First-principles data

[r²SCAN] ZrTiCu2Sn4 (P4mm): NN Cu–Sn separation = 2.60 Å, nearest-neighbour Sn–Sn distance = 2.92 Å, NN Ti–Sn separation = 2.98 Å, NN Zr–Sn separation = 3.01 Å
[r²SCAN] ZnP3O9 (Cc): NN P–O separation = 1.49 Å, NN Zn–O separation = 2.04 Å
[r²SCAN+rVV10] BaRhBi2 (Cmcm): NN Rh–Bi separation = 2.65 Å, NN Ba–Bi separation = 3.68 Å
[r²SCAN+rVV10] Y2CBr2 (P-3m1): NN Y–C separation = 2.54 Å, NN Y–Br separation = 2.89 Å
[r²SCAN+rVV10] CsHgGa2I8 (P-3): NN Ga–I separation = 2.55 Å, NN Hg–I separation = 3.22 Å, NN Cs–I separation = 4.24 Å
[r²SCAN+U+rVV10] Cs3Rb3VI8 (R-3m): NN V–I separation = 2.94 Å, NN Rb–I separation = 3.59 Å, NN Cs–I separation = 3.76 Å
[r²SCAN+rVV10] Ba5Sb3F (I4/mcm): NN Ba–F separation = 2.62 Å, NN Ba–Sb separation = 3.40 Å
[r²SCAN+rVV10] Fr2NaLaAt6 (Fm-3m): NN Na–At separation = 3.14 Å, NN La–At separation = 3.21 Å, NN Fr–At separation = 4.49 Å
[r²SCAN+rVV10] Fr2GeOS2 (C2/m): NN Ge–O separation = 1.84 Å, NN Ge–S separation = 2.15 Å, NN Fr–O separation = 3.44 Å, NN Fr–S separation = 3.51 Å
[r²SCAN] LaPd2P (Cmcm): NN Pd–P separation = 2.38 Å, NN La–Pd separation = 3.14 Å
[r²SCAN+rVV10] IrNb3S8 (C2/c): NN Nb–S separation = 2.38 Å, NN Ir–S separation = 2.41 Å
[r²SCAN+U] Rb2NaNpF6 (C2/m): NN Na–F separation = 2.28 Å, NN Np–F separation = 2.30 Å, NN Rb–F separation = 2.86 Å
[r²SCAN] Sr10Cu5WMo4O30 (C2/m): NN Mo–O separation = 1.91 Å, NN W–O separation = 1.92 Å, NN Cu–O separation = 1.95 Å, NN Sr–O separation = 2.63 Å
[r²SCAN] Pd4Pt15Ag (P4/mmm): NN Pd–Pt separation = 2.78 Å, NN Pt–Ag separation = 2.78 Å, nearest-neighbour Pt–Pt distance = 2.78 Å
[r²SCAN] Ba4PtCu3 (Pmm2): nearest-neighbour Cu–Cu distance = 2.53 Å, NN Pt–Cu separation = 2.63 Å, NN Ba–Cu separation = 3.22 Å, NN Ba–Pt separation = 3.27 Å
[r²SCAN] La2Fe4Co13 (R3m): NN Fe–Co separation = 2.30 Å, nearest-neighbour Co–Co distance = 2.36 Å, NN La–Co separation = 3.02 Å